Task: estimate the r²SCAN ΔSCF result for the scandium–vacancy complex (Sc_Mg–V_Mg) in magnesium monoxide (charge -1, atom: Sc with 6 O at 2.03 to 2.19 Å, part of the defect) (remark: such values missed their lab check, which had only other elements).
Answer: core-level Sc 2p binding-energy shift (relative to Sc on Mg's site at charge +1) -0.93 eV, initial-state part of the Sc 2p shift (relative to Sc on Mg's site at charge +1) -0.93 eV and final-state (screening) part of the Sc 2p shift (relative to Sc on Mg's site at charge +1) 0.00 eV

Q: What does r²SCAN+rVV10//rev-vdW-DF2 give for CH2CCHNCH2 adsorbed on Al/Cu-terminated θ-CuAl2(101) (remark: the same calculation in rev-vdW-DF2 missed its lab check)?
A: The adsorption energy (negative if bound) is -2.97 eV and the formation energy (against CH4(g), NH3(g) and H2(g)) is 5.44 eV.

Task: estimate the rev-vdW-DF2 result for the reaction NiCp(NO)* → Ni(NO)* + (Cp)* on Ni/Si-terminated NiSi(111) precovered with 5.2 CH3 per nm² (A = 1.16 nm²) (remark: the layer rearranges into a higher form than its reference, and a lower one may exist; a lower path may have been missed).
Answer: Ni-C distance in the transition state (breaking bond) 2.45 Å, magnitude of the transition state's imaginary frequency (rigid slab) 66 cm-1, net Bader charge on the adsorbate in the transition state -0.67 e and zero-point correction to the forward barrier -0.06 eV

Q: What does ωB97X-D3(BJ) give for the transition state of the gas-phase silylation MoCp2Cl2 + SiH4 → Mo(SiH3)CpCl2 + CpH (S = 1 pathway)?
A: The H-C distance (forming bond) is 1.52 Å and the H-C Mayer bond order (forming bond) is 0.23.

Task: estimate the HSE06-D3(BJ)//r²SCAN+rVV10 result for the reaction La* + N2H4(g) → La(N2H4)* at a top La atom (originally bonded to 8 Cl) on LaCl3(10-10) (1.96 nm² cell) (remark: not checked against measurements).
Answer: reaction energy of the ligand's uptake -1.23 eV

Task: estimate the r²SCAN result for Fe migration by the vacancy mechanism in Ti5Si3 (P63/mcm) (on Ti's site, paired with a vacancy of Ti, rich limits set by the pure elements or spontaneous vacancies, ignoring other compounds) (remark: this method missed its lab check; a lower path may be missing; diffusion in real samples may be far faster).
Answer: activation energy of diffusion with equilibrium vacancies (Ti-rich) 5.55 eV and activation energy of diffusion with equilibrium vacancies (Si-rich) 4.25 eV

Task: estimate the r²SCAN+rVV10//rev-vdW-DF2 result for the elementary step SiHCl3* → SiHCl2* + Cl* on the Si termination of NbSi2(10-12) at 16.3 nm⁻² F precoverage (A = 1.53 nm²) (remark: the same calculation in rev-vdW-DF2 missed its lab check on clean surfaces' barriers; the layer has a lower arrangement that the search missed; the barrier may be too high, as the path starts above the reactants' lowest state; the surface itself rearranges; the layer rearranges into a higher form than its reference, and a lower one may exist; may include a further rebuilding of the surface; the clean surface's value is doubtful).
Answer: energy of the transition state less that on the clean surface, both relative to the gas 4.48 eV

Task: estimate the rev-vdW-DF2 result for the band of the bend of OH bonded to In (mixed with the torsion of OH bonded to Si; the higher in wavenumber of 2 such; one mode per cell) at the reacting site after the step In-O-H* + HfCl4 → In-O-HfCl3* + HCl (earlier: InMe3 binds at O-H and loses Me as CH4, then H2O replaces the grafted group's Me with OH, releasing CH4 (twice)) on α-cristobalite SiO2(101) surface with 4.9 single silanol groups per nm² (simulation cell of 1.6 nm²) (remark: such values missed their lab check in r2SCAN+rVV10; the product may have lower forms).
Answer: harmonic wavenumber 892 cm-1